First-principles data

PbAt<sub>2</sub> (P6<sub>3</sub>mc, hexagonal), 2D slab, number of layers: 2
functional: SCAN
hole conductivity effective mass (directional harmonic mean): 1.112 m0

SrPtO<sub>3</sub> (Cmcm, orthorhombic), v<sub>Pt</sub><sup>×</sup>, supercell of 30 atoms
functional: r2SCAN
remark: doubtful
net spin magnetization integrated over the cell: 4 Bohr magnetons

Nb8As3P5 (Amm2), neutral Nb vacancy (site 6 of 6), 32-atom cell, from the pure elements
functional: OFR2
remark: doubtful: it includes the strain energy of another functional's geometry
formation enthalpy: 4.05 eV

V<sub>2</sub>NiAu (P4/mmm, tetragonal), Va<sub>Au</sub><sup>×</sup>, supercell of 32 atoms
functional: vdW-DF2
average DOS within approximately ±0.4 eV of the Fermi level: 1.109 states/eV per atom

LiBa<sub>2</sub>CuP<sub>2</sub> (P-6m2, hexagonal), Cd<sub>Li</sub>, substituted fraction x = 1/4
functional: HSE06
remark: doubtful: it includes the strain energy of another functional's geometry
substitution energy E<sub>sub</sub>: 1.24 eV

TiSi<sub>4</sub>TaC<sub>6</sub> (P3m1, trigonal), P<sub>Si</sub> (site 1 of 4), substituted fraction x = 1/16
functional: r2SCAN
average DOS within approximately ±0.4 eV of the Fermi level: 0.164 states/eV per atom

ZrCuGa(010) surface (Pnma, orthorhombic), 4.1 Å thick film
functional: r2SCAN
average DOS within approximately ±0.2 eV of the Fermi level: 0.820 states/eV per atom

ScHf<sub>4</sub>Rh<sub>5</sub>(101) surface (P4/mmm, tetragonal), 12.6 Å thick film
functional: r²SCAN+D3(BJ)
average DOS within approximately ±0.2 eV of the Fermi level: 0.763 states/eV per atom

Pd<sub>4</sub>CuAl<sub>3</sub> (P4/mmm, tetragonal)
functional: PBEsol
atomic volume: 13.8 Å^3/atom

ZrCd<sub>3</sub>(111) surface (Pm-3m, cubic), 15.0 Å thick film
functional: optB86b-vdW
average DOS within approximately ±0.2 eV of the Fermi level: 0.835 states/eV per atom

YPt<sub>2</sub>Cu (P4/mmm, tetragonal)
functional: r²SCAN+D3(BJ)
average DOS within approximately ±0.4 eV of the Fermi level: 0.157 states/eV per atom

Hf<sub>2</sub>ZrMo<sub>3</sub>N<sub>6</sub>(10-10) surface (P-62m, hexagonal), 13.2 Å thick film
functional: N12
vacuum work function: 3.76 eV

ScRhAu<sub>2</sub> (I-4m2, tetragonal), Pd<sub>Au</sub> (site 2 of 2), substituted fraction x = 1/16
functional: PBEsol
average DOS within approximately ±0.4 eV of the Fermi level: 0.530 states/eV per atom

Sr2PoS (P4/mmm)
functional: r2SCAN
isotropic aggregate V<sub>S</sub>: 2.235 km/s
elastic Debye temperature θ<sub>D</sub>: 226.8 K

Zr<sub>2</sub>O (Pnnm, orthorhombic)
functional: r²SCAN+D3(BJ)-ATM
atomic volume: 15.8 Å^3/atom

Pb<sub>8</sub>S<sub>3</sub>Se<sub>3</sub>Te<sub>2</sub> (Pm, monoclinic)
functional: HISS+SOC
computed largest gap near E<sub>F</sub>: 0.833 eV
computed occupied-unoccupied gap: 0.833 eV